DFT results

| Crystal | Symmetry | System | Functional | Remark | Result |
|---|---|---|---|---|---|
| LaY3Pt4Bi4 | Cm | +2.4% biaxial strain in the (001) plane | DFT-PBEsol | - | ΔE vs. the undeformed cell 13.62 meV per atom; ⟨σ∥⟩ (tension positive) 3.517 GPa |
| GeBiSbTe4 | - | two-dimensional crystal, +3% biaxial strain in its plane | DFT-PBEsol | doubtful | ionisation energy 4.85 eV |